## BaSn2O3 (space group C2/c)
r²SCAN results
principal EFG component Vzz at the Ba site: -14.7 ×10²¹ V/m²
asymmetry parameter η of the Ba EFG tensor: 0.72
Ba quadrupolar coupling magnitude: 84.1 MHz
highest zero-field quadrupole resonance frequency of the Ba nuclei: 45.5 MHz
principal EFG component Vzz at the Sn site: -25.5 ×10²¹ V/m²
asymmetry parameter η of the Sn EFG tensor: 0.43

## intermetallic YRh₄Al₃ (space group R3̄m, No. 166)
r²SCAN results
principal EFG component Vzz at the Y site: -2.48 ×10²¹ V/m²
asymmetry parameter η of the Y EFG tensor: 0.00